{"formula": "ordered Mg0.5Hg0.5Se", "sg": "No. 8", "xc": "r²SCAN+rVV10 shifted to the HSE06 gap", "index of refraction at 27° to the a-axis for a wavelength of 589 nm": 2.79, "principal refractive index at 589 nm (axis inclined 37° to c)": 2.83, "b-axis refractive index at 589 nm": 2.86}
{"formula": "orthorhombic perovskite GaHoO3", "xc": "r²SCAN shifted to the HSE06 gap", "refractive index along the a axis at 589 nm": 2.01, "b-axis refractive index at 589 nm": 1.98, "refractive index along the c axis at 589 nm": 2.01}
{"formula": "CdSr2As2", "sg": "No. 36", "xc": "r²SCAN+rVV10 shifted to the HSE06 gap", "refractive index along the a axis at 589 nm": 3.59, "b-axis refractive index at 589 nm": 3.63, "refractive index along the c axis at 589 nm": 3.47}
{"formula": "V2Cd3O8", "sg": "No. 64", "xc": "r²SCAN shifted to the HSE06 gap", "refractive index along the a axis at 589 nm": 2.16, "b-axis refractive index at 589 nm": 2.10, "refractive index along the c axis at 589 nm": 2.13}